Calculated properties

Compound & Symmetry & Method & Result \\
\hline
AlCuNi & P6$_{3}$/mmc & r²SCAN & resistivity times mean free path along worst axis 7.99 ×10⁻¹⁶ Ω m² \\
As$_{3}$Ca$_{2}$Ni$_{4}$Rh & P$\bar{4}$m2 & r²SCAN & resistivity times mean free path along worst axis 80.9 ×10⁻¹⁶ Ω m² \\
Sc2Rh3Au3 & Pmmm & r²SCAN & resistivity times mean free path along worst axis 16.2 ×10⁻¹⁶ Ω m² \\
Bi$_{4}$LaScY$_{2}$ & P2/m & r²SCAN+rVV10 & resistivity times mean free path along worst axis 97.6 ×10⁻¹⁶ Ω m² \\
C$_{3}$In$_{3}$Mo$_{4}$Ti$_{2}$ & C2/c & r²SCAN & resistivity times mean free path along worst axis 32.7 ×10⁻¹⁶ Ω m² \\
PdCu14As & Amm2 & r²SCAN & resistivity times mean free path along worst axis 13.3 ×10⁻¹⁶ Ω m² \\
Ga$_{2}$La$_{5}$Zn$_{5}$ & C2/m & r²SCAN & resistivity times mean free path along worst axis 33.8 ×10⁻¹⁶ Ω m² \\
La3Ga2Ge4 & C2/m & r²SCAN & resistivity times mean free path along worst axis 30.9 ×10⁻¹⁶ Ω m² \\
CuSc$_{2}$Y & Cmcm & r²SCAN & resistivity times mean free path along worst axis 57.1 ×10⁻¹⁶ Ω m² \\
Cu$_{4}$Sb$_{3}$SnSr$_{2}$ & P$\bar{4}$m2 & r²SCAN & resistivity times mean free path along worst axis 43.8 ×10⁻¹⁶ Ω m² \\
Ba$_{2}$GePt$_{6}$Sb & R$\bar{3}$m & r²SCAN & resistivity times mean free path along worst axis 53.6 ×10⁻¹⁶ Ω m² \\
CaTi2Pt2 & I4/mmm & r²SCAN & resistivity times mean free path along worst axis 26.0 ×10⁻¹⁶ Ω m² \\
Mo$_{3}$RuV$_{6}$ & P2$_{1}$/m & r²SCAN & resistivity times mean free path along worst axis 10.6 ×10⁻¹⁶ Ω m² \\
NbPd$_{9}$Zn$_{2}$ & P4/mmm & r²SCAN & resistivity times mean free path along worst axis 22.0 ×10⁻¹⁶ Ω m² \\
Ba$_{8}$Sr$_{3}$ & C2/m & r²SCAN & resistivity times mean free path along worst axis 142 ×10⁻¹⁶ Ω m² \\
Lu2Ni12As7 & P-6 & r²SCAN & resistivity times mean free path along worst axis 51.9 ×10⁻¹⁶ Ω m² \\
FeNi$_{14}$Sb & P4/mmm & r²SCAN & resistivity times mean free path along worst axis 10.6 ×10⁻¹⁶ Ω m²; spin polarisation of current 60 % \\
Cu$_{3}$InY$_{4}$ & R$\bar{3}$m & r²SCAN & resistivity times mean free path along worst axis 17.5 ×10⁻¹⁶ Ω m² \\
Al$_{2}$Mg$_{2}$Pd$_{3}$ & R$\bar{3}$m & r²SCAN & resistivity times mean free path along worst axis 16.7 ×10⁻¹⁶ Ω m² \\
Zr2IrAu & Amm2 & r²SCAN & resistivity times mean free path along worst axis 19.8 ×10⁻¹⁶ Ω m² \\
HfZn & Cmcm & r²SCAN & resistivity times mean free path along worst axis 20.2 ×10⁻¹⁶ Ω m² \\
Ge$_{3}$Rh$_{4}$ScY$_{2}$ & P$\bar{4}$m2 & r²SCAN & resistivity times mean free path along worst axis 26.2 ×10⁻¹⁶ Ω m² \\
CScSnZr$_{2}$ & P4/mmm & r²SCAN & resistivity times mean free path along worst axis 17.0 ×10⁻¹⁶ Ω m² \\
Au$_{2}$LaPt$_{3}$ & P6/mmm & r²SCAN & resistivity times mean free path along worst axis 19.3 ×10⁻¹⁶ Ω m² \\
AgZnAl2 & R-3m & r²SCAN & resistivity times mean free path along worst axis 16.9 ×10⁻¹⁶ Ω m² \\
Ba2Pd3GaSn4 & P-4m2 & r²SCAN & resistivity times mean free path along worst axis 43.4 ×10⁻¹⁶ Ω m² \\
CaO$_{6}$PtRh & P$\bar{3}$1c & r²SCAN & resistivity times mean free path along worst axis 167 ×10⁻¹⁶ Ω m²; spin polarisation of current -100 % \\
AlCCrTa & P6$_{3}$mc & r²SCAN & resistivity times mean free path along worst axis 51.9 ×10⁻¹⁶ Ω m² \\
Cu$_{3}$Sn$_{4}$ & R$\bar{3}$m & r²SCAN & resistivity times mean free path along worst axis 11.7 ×10⁻¹⁶ Ω m² \\
AcAu$_{2}$Pd$_{3}$ & P6/mmm & r²SCAN & resistivity times mean free path along worst axis 27.5 ×10⁻¹⁶ Ω m² \\
AuGaPt$_{6}$ & P4/mmm & r²SCAN & resistivity times mean free path along worst axis 7.57 ×10⁻¹⁶ Ω m² \\
TiTaMnRh & P4mm & r²SCAN & resistivity times mean free path along worst axis 11.7 ×10⁻¹⁶ Ω m² \\